GGA-PBE predicts that ordered SnSi1.5Ge0.5C2 in P3m1 (remark: doubtful: the cell and its end members may not have kept one structure) has a formation energy referenced to the P3m1 phases of Sn2Si3C5 and Sn2Si3Ge5 of 3.392 meV atom⁻¹.